O vacancy with added 2 H near the interface of orthorhombic Hf0.5Zr0.5O2(100) on amorphous SiO2, at a depth of 0.3 Å in orthorhombic Hf0.5Zr0.5O2, measured from interface 1 | TASK (remark: one site in one model; a metastable level in HSE06; the passivant doesn't stay bonded at the defect; the same calculation in HSE06 missed its lab check) | transition level above valence band of orthorhombic Hf0.5Zr0.5O2 (+4/+3) 3.79 eV | transition level above valence band of orthorhombic Hf0.5Zr0.5O2 (+3/+2) 0.28 eV